formula  symmetry  case  theory  remark  result  measured
InGa$_{3}$O$_{6}$  Cm  -  PBE  doubtful  hole mass (harmonic mean over directions) 0.657 m_e  -
brownmillerite Sr2In2O5  Ima2  +1.6% uniaxial strain along [100], other dimensions held  PBE  doubtful  hole mass (harmonic mean over directions) 0.784 m_e  -
Al$_{3}$AsSb$_{2}$  P3m1  -  PBEsol  -  hole mass (harmonic mean over directions) 0.181 m_e; shear modulus (Hill average) 31.17 GPa; Young's modulus (Hill average) 79.33 GPa; elastic constant C11 104.3 GPa; elastic constant C12 36.54 GPa  -
Cu2O  Pn-3m  -  PBE+D3(BJ)  -  hole mass (harmonic mean over directions) 0.425 m_e  hole mass = 0.56 m_e
InAl$_{3}$P$_{2}$As$_{2}$  Pmm2  -  GLLB-SC  -  hole mass (harmonic mean over directions) 0.319 m_e  -
Sr$_{2}$HfTiO$_{6}$  Pmm2  -  PBE  doubtful  hole mass (harmonic mean over directions) 1.354 m_e  -
GaB5N6  P-62m  -0.8% biaxial strain in the (11-20) plane  rev-vdW-DF2  -  hole mass (harmonic mean over directions) 0.917 m_e; energy relative to the unstrained cell 1.521 meV/atom; mean in-plane stress, positive in tension -2.958 GPa  -
In$_{2}$PI  P-6m2  -  rev-vdW-DF2  -  hole mass (harmonic mean over directions) 5.069 m_e  -
LiAg3H4F8  R-3m  at 1.5 GPa  PBEsol  doubtful  hole mass (harmonic mean over directions) 7.725 m_e  -
β-SnS  Cmcm  -  LDA  doubtful: the gap is so narrow that the bands may be inverted  hole mass (harmonic mean over directions) 0.116 m_e  SnS (orthorhombic, Pnma): hole mass = 0.95 m_e (density-of-states)
SnO$_{2}$  P3$_{2}$21  -  PBE  doubtful  hole mass (harmonic mean over directions) 7.090 m_e  -
Mg$_{4}$SnSiO$_{8}$  F-43m  -  optB88-vdW  doubtful  hole mass (harmonic mean over directions) 3.663 m_e  -
Al$_{2}$SeS  P-6m2  -  PBE+D4  -  hole mass (harmonic mean over directions) 0.490 m_e; shear modulus (Hill average) 21.47 GPa; Young's modulus (Hill average) 53.47 GPa; elastic constant C11 105.8 GPa; elastic constant C12 27.83 GPa  -
MgZnSeTe  Pmm2  -  PBEsol  -  hole mass (harmonic mean over directions) 0.309 m_e  -
Sn$_{3}$SSe$_{5}$  P3m1  -  rev-vdW-DF2  -  hole mass (harmonic mean over directions) 0.642 m_e  -
ilmenite ZnSnO$_{3}$  -  -  LDA  -  hole mass (harmonic mean over directions) 2.715 m_e  -
TlGeI$_{3}$  R3m  uniaxial [0001] strain of -0.8%  GLLB-SC  -  hole mass (harmonic mean over directions) 0.203 m_e  -
BaCaTi$_{2}$O$_{6}$  Fm-3m  (001)-plane biaxial strain: +2.4%, cell clamped out of plane  PBEsol  doubtful  hole mass (harmonic mean over directions) 1.155 m_e  -
Li6MgF8  Fm-3m  +1% biaxial strain in the (110) plane  PBEsol  doubtful  hole mass (harmonic mean over directions) 3.258 m_e  -
GaBAsP  R3m  -  rev-vdW-DF2  -  hole mass (harmonic mean over directions) 0.212 m_e  -
BaCeNCl$_{3}$  Ima2  -  PBE  doubtful  hole mass (harmonic mean over directions) 2.813 m_e  -
ZrGeO$_{4}$  R-3m  -  SCAN  doubtful  hole mass (harmonic mean over directions) 2.509 m_e  -
In$_{3}$GaSe$_{4}$  P3m1  uniaxial [11-20] strain of -1%  PBE+D3(BJ)  -  hole mass (harmonic mean over directions) 0.137 m_e; energy relative to the unstrained cell 0.547 meV/atom; uniaxial stress, positive in tension -0.611 GPa  -
GaAl5Sb6  P3m1  -  PBEsol  -  hole mass (harmonic mean over directions) 0.118 m_e  -
MgHfO3  P4mm  -  mBJ  doubtful  hole mass (harmonic mean over directions) 2.268 m_e  -
Hf$_{3}$SiO$_{8}$  Pmm2  fixed Hf$_{3}$TiO$_{8}$ cell  PBEsol  doubtful  hole mass (harmonic mean over directions) 1.128 m_e  -
GaAlO3  R3c  +1% biaxial strain in the (0001) plane  r²SCAN  -  hole mass (harmonic mean over directions) 1.659 m_e  -
NaFeSn$_{2}$O$_{6}$  C2/c  ε$_{biax}$ = +1.6% in the (001) plane  r²SCAN  not the ground state; doubtful  hole mass (harmonic mean over directions) 7.450 m_e  -
theta-Al2O3  C2/m  +0.8% uniaxial strain along [010]  LDA  -  hole mass (harmonic mean over directions) 4.088 m_e; energy relative to the unstrained cell 0.589 meV/atom; uniaxial stress, positive in tension 2.817 GPa  -
La$_{3}$YSc$_{4}$O$_{12}$  Im-3m  -  LDA  -  hole mass (harmonic mean over directions) 0.704 m_e  -
Sr2TiZrO6  P4/mmm  on the lattice of Sr2HfZrO6  PBEsol  doubtful  hole mass (harmonic mean over directions) 1.488 m_e  -
GeSi$_{2}$  P3m1  uniaxial [0001] strain of +2%  PBEsol  -  hole mass (harmonic mean over directions) 0.166 m_e; energy relative to the unstrained cell 4.228 meV/atom; uniaxial stress, positive in tension 3.290 GPa  -